DFT results

WC predicts that tetragonal ZnTi2Mo [P4/mmm] has an energy of formation of -0.22 eV per atom.

hybrid DFT (HSE06) gives monoclinic CaZrSi2O7 [C2] a calculated smallest direct gap of 6.607 eV.

DFT (PBEsol) gives orthorhombic IrNiCu2Al4 [Pmmm] a lowest optical phonon at the zone centre (negative if imaginary) of 68.73 cm⁻¹.

DFT (PBEsol) gives cubic Ti6Al2O [Fm-3m] (remark: without LO-TO splitting) a top optical phonon of 502 cm⁻¹.

SevenNet-l3i5 (machine-learned potential) gives rhombohedral Cd4Zn3S6Se [R3m] a volume of 24.0 Å³ per atom.

WC predicts that monoclinic La4SnGe3 [Cm] ((010) plane strained biaxially by -2%) has a density of states within about 0.2 eV of the Fermi level of 0.910 states/eV per atom.

HISS predicts that trigonal GeZr2S3Se3 [P3m1] ((10-10) plane strained biaxially by -1.5%) has a calculated band gap of 0.77 eV.

rSCAN gives cubic Hf3VN [Pm-3m] a volume of 16.8 Å³ per atom.

PET-MAD-S 1.6 (machine-learned potential) gives orthorhombic In3GaP2As2 [Amm2] (sheared by +3.38% between the [100] and [010] axes) an energy relative to the unstrained cell of 1.898 meV/atom and a shear stress of 0.690 GPa.

PET-OMAD-S (machine-learned potential) gives Sc3In2AlN6 [P2/m] an energy of formation of -1.12 eV per atom.

DFT (r2SCAN) gives tetragonal Cu2CdZnO4 [I-42m] a volume of 11.0 Å³ per atom.

SOGGA gives hexagonal CuHgAs [P63mc] a volume of 20.8 Å³ per atom.